{"compound": "gaseous BMe2(NCO)", "system": "name: (isocyanato)dimethylborane", "method": "G0W0@ωB97X-D3(BJ)//ωB97X-D3(BJ)", "remark": "not checked against measurements", "vertical ionization energy from occupied level 12 (counted from the HOMO, degenerate levels as one) [eV]": 22.5, "vertical ionization energy from occupied level 13 (counted from the HOMO, degenerate levels as one) [eV]": 23.5, "vertical ionization energy from occupied level 14 (counted from the HOMO, degenerate levels as one) [eV]": 29.2, "vertical ionization energy from occupied level 15 (counted from the HOMO, degenerate levels as one) [eV]": 34.0}
{"compound": "Lu2Au2In", "space_group": "P4/mbm", "method": "RPBE", "remark": "not checked against measurements; the lattice has imaginary phonons at 295 K in one or more functionals", "combined area of the spin-up and spin-down Fermi surfaces [Å⁻²]": 19.4, "average carrier speed at the Fermi level [×10⁵ m/s]": 5.78, "DOS at EF [states/(eV atom)]": 0.581}
{"compound": "third transition state in the aqueous cleavage of the Hf-N bond of HfF3-NH2 (a cluster model of the oxidised surface of a nitride of Hf) by H2O2 (keeping its O-O bond)", "system": "3 further explicit waters, etchant at 1 mol/L, a path on which the metal first binds the new group; at this point: Hf-N breaks and H transfer", "method": "B3LYP-D4/C-PCM", "internuclear distance of the scissile Hf–N bond to the leaving group [Å]": 2.891, "unsigned wavenumber of the imaginary mode [cm-1]": 189}
{"compound": "amorphous InGaZnO_x (In/Ga/Zn molar ratio 1/4/1)", "system": "O atom (bonded to 2 Ga and 1 Zn at 1.77 to 1.95 Å), quenched, defect-free, sample ID 6", "method": "r2SCAN", "remark": "such values missed their lab check; a learned potential made the glass", "¹⁷O quadrupole coupling C_Q (eQV_zz/h) [MHz]": 4.04, "quadrupole asymmetry parameter η": 0.77}
{"compound": "Al–P oxidation by Br2(aq) in AlP modeled as the Al(OH)2(H2O)-PH2 cluster", "system": "reactants plus 3 explicit H2O, etchant conc. 1 M, multistep oxidative route", "method": "ωB97M-V/SMD//B3LYP-D4", "remark": "this method missed its lab check; no saddle was found, so a constrained structure stands in for it; includes the metal's uptake of water; the metal may hold too few waters", "electronic energy of the first transition state relative to the separated reactants (P-Br forms and Br-Br breaks) [kJ/mol]": -53.9, "electronic energy of the second transition state (Al–P bond breaking) with respect to the isolated reactants [kJ/mol]": -281.9}
{"compound": "(Mg, Zr) co-doped layered hexagonal GaN with 8.33% Mg and 8.33% Zr on the cation sites, layers held flat", "system": "epitaxially strained to the (0001) plane of the wurtzite phase at +2% biaxial strain, single Ga40Mg4Zr4N48 SQS", "method": "PBEsol", "remark": "not checked against measurements", "lattice parameter a [Å]": 3.301, "c-axis length [Å]": 4.811}
{"compound": "alpha-Al2O3", "system": "osmium-for-aluminum substitution, q = +3, S = 1, approximate C1 symmetry", "method": "DD-PBE0 on HSE06 geometries", "total net spin on aluminum atoms [electrons]": 0.04, "total net spin on oxygen atoms [electrons]": 0.62, "total net spin on osmium atoms [electrons]": 1.34}
{"compound": "Al diffusion along the (11-21)[1-100] symmetric tilt grain boundary in hcp Ru", "method": "RPBE", "remark": "the same calculation in r2SCAN missed its lab check", "Q = E_f + Em along [1-100] (E_f = 0 if no defect must form) [eV]": 2.97, "Q = E_f + Em along [11-2-6] (E_f = 0 if no defect must form) [eV]": 2.97, "change in diffusion activation energy from bulk to boundary (direction of lowest activation energy) [eV]": -1.46, "Ea,gb(min) − Ea,bulk + ΔE_seg [eV]": -1.99}